First-principles data

Formula; Symmetry; Theory; Result
PaCo2Ir; P4/mmm; r2SCAN; "imaginary part of the interband dielectric function at 0.5 eV 10; imaginary part of the interband dielectric function at 0.75 eV 19; imaginary part of the interband dielectric function at 1 eV 19; imaginary part of the interband dielectric function at 1.25 eV 17; imaginary part of the interband dielectric function at 1.5 eV 20; imaginary part of the interband dielectric function at 2 eV 22"
PdRuSc6; I4/mmm; r2SCAN; "imaginary part of the interband dielectric function at 3 eV 11; imaginary part of the interband dielectric function at 5 eV 7.0"
GaCuIrNi; F-43m; r2SCAN; "imaginary part of the interband dielectric function at 0.5 eV 30; imaginary part of the interband dielectric function at 0.75 eV 41; imaginary part of the interband dielectric function at 1 eV 32; imaginary part of the interband dielectric function at 1.25 eV 30; imaginary part of the interband dielectric function at 1.5 eV 25; imaginary part of the interband dielectric function at 2 eV 18"
RuCo2Nb; P4/mmm; r2SCAN; "imaginary part of the interband dielectric function at 3 eV 28; imaginary part of the interband dielectric function at 5 eV 8.5"
GaIrFeMn; F-43m; r2SCAN; "imaginary part of the interband dielectric function at 0.5 eV 59; imaginary part of the interband dielectric function at 0.75 eV 49; imaginary part of the interband dielectric function at 1 eV 28; imaginary part of the interband dielectric function at 1.25 eV 23; imaginary part of the interband dielectric function at 1.5 eV 21; imaginary part of the interband dielectric function at 2 eV 22"
TiAgS2; P6_3/mmc; r2SCAN; "imaginary part of the interband dielectric function at 0.5 eV 5.6; imaginary part of the interband dielectric function at 0.75 eV 13; imaginary part of the interband dielectric function at 1 eV 12; imaginary part of the interband dielectric function at 1.25 eV 7.6; imaginary part of the interband dielectric function at 1.5 eV 8.5; imaginary part of the interband dielectric function at 2 eV 6.9"
InLa; P4/mmm; r2SCAN; "imaginary part of the interband dielectric function at 0.5 eV 59; imaginary part of the interband dielectric function at 0.75 eV 42; imaginary part of the interband dielectric function at 1 eV 28; imaginary part of the interband dielectric function at 1.25 eV 21; imaginary part of the interband dielectric function at 1.5 eV 19; imaginary part of the interband dielectric function at 2 eV 23"
Ir3UB2; P6/mmm; r2SCAN; "imaginary part of the interband dielectric function at 3 eV 18; imaginary part of the interband dielectric function at 5 eV 8.5"
HfCuGa; P63/mmc; r2SCAN; "imaginary part of the interband dielectric function at 3 eV 11; imaginary part of the interband dielectric function at 5 eV 12"
ZnIr2Ti3; P-3m1; r2SCAN; "imaginary part of the interband dielectric function at 3 eV 18; imaginary part of the interband dielectric function at 5 eV 12"
Pd2Ba2Ge; Fdd2; r2SCAN; "imaginary part of the interband dielectric function at 0.5 eV 27; imaginary part of the interband dielectric function at 0.75 eV 22; imaginary part of the interband dielectric function at 1 eV 29; imaginary part of the interband dielectric function at 1.25 eV 33; imaginary part of the interband dielectric function at 1.5 eV 28; imaginary part of the interband dielectric function at 2 eV 16"
ZnCu2NiY; Imm2; r2SCAN; "imaginary part of the interband dielectric function at 0.5 eV 89; imaginary part of the interband dielectric function at 0.75 eV 78; imaginary part of the interband dielectric function at 1 eV 31; imaginary part of the interband dielectric function at 1.25 eV 21; imaginary part of the interband dielectric function at 1.5 eV 19; imaginary part of the interband dielectric function at 2 eV 15"